Calculations on SiF₄ on Mo(321) with rev-vdW-DF2 yield a longest F-Si bond length within the adsorbate of 1.59 Å. With rev-vdW-DF2, we obtain for SiH₂F₂(ads) on IrSi(011) (b < a < c setting) with outermost Si layer (remark: some starts fell apart, so it may be short-lived) a longest F-Si bond length within the adsorbate of 1.61 Å and a Si-H bond length within the adsorbate of 1.48 Å.